Calculated properties

Q: What does DD-RSH-CAM give for a Ru dopant on a Ti site in rhombohedral TiZrPb₂O₆ (R3m)?
A: The E_ZPL (hole capture, initial charge -1) is 2.22 eV, the Franck–Condon shift for hole capture at charge -1 is 0.84 eV, the ⟨ħω⟩ (h⁺ capture, initial q = -1) is 77 meV, the classical barrier ΔE_b for non-radiative hole capture in the -1 charge state is 0.57 eV, the PL peak position for radiative hole capture by the -1 charge state is 1.38 eV and the emission bandwidth at 300 K for hole capture by a center of charge -1 is 0.63 eV.